First-principles data

1. Mg3ZnO4 (space group Pm-3m): TPSS (remark: doubtful: it includes the strain energy of another functional's geometry) energy relative to the R-3m structure -2.96 meV/atom
2. MgO2 (space group Fm-3m): LAK (remark: doubtful: it includes the strain energy of another functional's geometry) energy relative to the R-3m structure 718.6 meV/atom
3. InGaN2 (space group I-42d): GFN1-xTB (tight binding) energy relative to the R-3m structure -263.8 meV/atom
4. wurtzite SiGe: RPBE (remark: doubtful: it includes the strain energy of another functional's geometry) energy relative to the R-3m structure 23.67 meV/atom
5. SnGe (space group F-43m): PET-OMAD-S (machine-learned potential) energy relative to the R-3m structure -69.65 meV/atom
6. graphite (C) (space group P6$_3$/mmc, hexagonal): AIREBO (force field) (remark: doubtful: it includes the strain energy of another functional's geometry) energy relative to the R-3m structure -0.43 meV/atom
7. CdCl2 (space group P-4m2): r2SCAN+rVV10 energy relative to the R-3m structure 114.5 meV/atom
8. SiSn (space group Fm-3m, cubic): DFT-PBEsol (remark: doubtful: it includes the strain energy of another functional's geometry) energy relative to the R-3m structure 49.43 meV/atom
9. MgZnSe2 (space group P3m1): DFT (r2SCAN) (remark: doubtful: it includes the strain energy of another functional's geometry) energy relative to the R-3m structure -163.6 meV/atom
10. ScAlN2 (space group Pna21): DFT-PBE energy relative to the R-3m structure -15.96 meV/atom
11. MgS$_2$ (space group R-3m, rhombohedral), started as C2/m: revPBE+D4 energy relative to the R-3m structure 0.00 meV/atom
12. Bi2Se3 (space group C2/c): revPBE+D3(BJ) (remark: doubtful: it includes the strain energy of another functional's geometry) energy relative to the R-3m structure 87.01 meV/atom
13. ScHO$_2$ (space group P2$_1$/m, monoclinic): r2SCAN+D3(BJ) energy relative to the R-3m structure -37.34 meV/atom
14. NaCoO$_2$ (space group Pmmn, orthorhombic): MACE-MPA-0+D3(BJ) (machine-learned potential) energy relative to the R-3m structure 30.89 meV/atom
15. In$_2$PAs (space group R3m, rhombohedral): PET-OMat-S (machine-learned potential) energy relative to the R-3m structure -217.2 meV/atom
16. TiZrO$_4$ (space group Cmmm, orthorhombic): DFT (LDA) (remark: doubtful: it includes the strain energy of another functional's geometry) energy relative to the R-3m structure -56.99 meV/atom
17. hafnium niobium oxide (HfNbO4) (space group Cmmm): AM05 (remark: doubtful: it includes the strain energy of another functional's geometry) energy relative to the R-3m structure -70.11 meV/atom
18. HfZrO$_4$ (space group Cmmm, orthorhombic): DFT-PBE (remark: doubtful: it includes the strain energy of another functional's geometry) energy relative to the R-3m structure -45.54 meV/atom
19. wurtzite GaSb: DFT-PBE (remark: doubtful: it includes the strain energy of another functional's geometry) energy relative to the R-3m structure -316.9 meV/atom
20. HfZrSe4 (space group P21/c): PET-MAD-S 1.6 (machine-learned potential) energy relative to the R-3m structure -217.8 meV/atom
21. tolbachite (CuCl$_2$): PET-OMat-S (machine-learned potential) (remark: doubtful: it includes the strain energy of another functional's geometry) energy relative to the R-3m structure -80.76 meV/atom
22. Pb2SSe (space group P4/mmm): DFT-PBEsol energy relative to the R-3m structure 13.09 meV/atom
23. cubic GaP: MS2 energy relative to the R-3m structure -133.9 meV/atom
24. Ni$_3$Fe (space group Pmmn, orthorhombic): DFT (LDA) (remark: doubtful: it includes the strain energy of another functional's geometry) energy relative to the R-3m structure -55.09 meV/atom